First-principles data

We ran r2SCAN meta-GGA on an O atom (bonded to 2 In and 2 Zn; 3.40 Å from the defect) at interstitial H (charge +1; as a hydroxyl; nearest metals Zn at 2.4 Å, Zn at 2.4 Å, In at 2.6 Å, Zn at 2.8 Å and Zn at 2.9 Å) in amorphous In-Ga-Zn-O (In:Ga:Zn = 3:1:1) (remark: not checked against measurements; a learned potential made the glass; without the cell's charged background, about 0.2 eV higher per unit of positive charge; with the core hole its sign may differ) and found that its O 1s binding energy shift in the initial-state approximation, relative to the O mean in the pristine film is 0.07 eV and its initial-state O 1s core-level shift (CLS) from the same atom's binding energy in the pristine structure is 0.26 eV.

When gaseous GeFCl3 (name: trichlorofluorogermane) is calculated with binary-encounter-Bethe (BEB) theory on Hartree-Fock orbitals with an ωB97M-V threshold, the peak electron-impact TICS is 11.7 Å².

We ran DFT (PBEsol) on W at the Σ13 (510) symmetric tilt boundary with a [001] tilt axis in bcc molybdenum (GB solute coverage = 1.32 atoms nm⁻²) (remark: the same calculation in r2SCAN missed its lab check; the solute's site lies off the boundary plane) and found that its strongest-binding-site segregation energy, relative to the most stable site in bulk Mo (negative if bound) is 0.03 eV.

When a-Ga₂O₃ containing one V_O (number of atoms: 180, sample index: 6) is calculated with HSE06 (relaxed in HSE06) + transition-state theory with r2SCAN prefactors (remark: a learned potential made the glass; not checked against measurements; corrected for the glass's own relaxation), the trap-limited defect diffusivity at 100 °C as log10(D in cm²/s), EF at the CBM, trapping in charge state 0 is -30.6, the trap-limited defect diffusivity at 200 °C as log10(D in cm²/s), EF at the CBM, trapping in charge state 0 is -24.3, the trap-limited defect diffusivity at 300 °C as log10(D in cm²/s), EF at the CBM, trapping in charge state 0 is -20.2 and the trap-limited defect diffusivity at 400 °C as log10(D in cm²/s), EF at the CBM, trapping in charge state 0 is -17.3.